{"formula": "TiS2 (titanium disulfide)", "sg": "P-3m1", "xc": "AM05", "density of states within about 0.2 eV of the Fermi energy [states/eV per atom]": 0.194, "avg. Fermi velocity vF [10⁵ m/s]": 3.464}